DFT results

the gas-phase dissociation SnF4(CO) → SnF3(CO) + F / ωB97M-V//ωB97X-D3(BJ) (remark: not checked against measurements) / bond strength (BDE, 0 K): 4.64 eV
dissociation of AlBr₃ into AlBr₂ and Br in the gas phase / PBE0-D3(BJ)//ωB97X-D3(BJ) (remark: not checked against measurements) / bond strength (BDE, 0 K): 4.08 eV
dissociation of Mo(O)H₂ into Mo(O)H and H in the gas phase / CCSD(T)//ωB97X-D3(BJ) (remark: not checked against measurements; some of this molecule's thresholds have a large triples correction) / bond strength (BDE, 0 K): 2.97 eV
gas-phase dissociation Ni(OMe)2 → Ni(OMe) + OCH3 / r2SCAN-D4//ωB97X-D3(BJ) (remark: not checked against measurements) / bond strength (BDE, 0 K): 3.79 eV
dissociation of GeCl(OH) into Ge(OH) and Cl in the gas phase / CCSD(T)//ωB97X-D3(BJ) (remark: not checked against measurements) / bond strength (BDE, 0 K): 4.25 eV
gas-phase dissociation MoCpCl2 → MoCl2 + Cp / PBE0-D3(BJ)//ωB97X-D3(BJ) (remark: not checked against measurements) / bond strength (BDE, 0 K): 3.74 eV
dissociation of MoOCl into MoCl and O in the gas phase / B2GP-PLYP-D3(BJ)//ωB97X-D3(BJ) (remark: not checked against measurements) / bond strength (BDE, 0 K): 6.40 eV
gas-phase diatomic ScF dissociating to Sc + F / B2GP-PLYP-D3(BJ)//ωB97X-D3(BJ) (remark: not checked against measurements) / bond strength (BDE, 0 K): 6.12 eV
gas-phase dissociation MoO2Cl(OEt) → MoOCl(OEt) + O / PBE0-D3(BJ)//ωB97X-D3(BJ) (remark: not checked against measurements) / bond strength (BDE, 0 K): 6.12 eV
gas-phase dissociation Ir(MeCp)(cod) → Ir(cod) + MeCp, cod: 1,5-cyclooctadiene / PBE0-D3(BJ)//ωB97X-D3(BJ) (remark: not checked against measurements) / bond strength (BDE, 0 K): 4.91 eV
gas-phase dissociation PMe2Ph → PMe2 + Ph / B2GP-PLYP-D3(BJ)//ωB97X-D3(BJ) (remark: not checked against measurements) / bond strength (BDE, 0 K): 3.59 eV
dissociation of ScH₂(OH) into ScH(OH) and H in the gas phase / PBE0-D3(BJ)//ωB97X-D3(BJ) (remark: not checked against measurements) / bond strength (BDE, 0 K): 2.91 eV
gas-phase dissociation GeCl3(OEt) → GeCl2(OEt) + Cl / PBE0-D3(BJ)//ωB97X-D3(BJ) (remark: not checked against measurements) / bond strength (BDE, 0 K): 3.82 eV
unimolecular gas-phase decomposition of V(SiH₃)Cl₃ to VCl₃ + SiH₃ / B2GP-PLYP-D3(BJ)//ωB97X-D3(BJ) (remark: not checked against measurements; spin-contaminated) / bond strength (BDE, 0 K): 1.32 eV
gas-phase diatomic PbS dissociating to Pb + S / PBE0-D3(BJ)//ωB97X-D3(BJ) (remark: not checked against measurements; an atom's spin-orbit lowering may be too small) / bond strength (BDE, 0 K): 3.80 eV
dissociation of IrH₂F₂ into IrHF₂ and H in the gas phase / B2GP-PLYP-D3(BJ)//ωB97X-D3(BJ) (remark: not checked against measurements) / bond strength (BDE, 0 K): 2.51 eV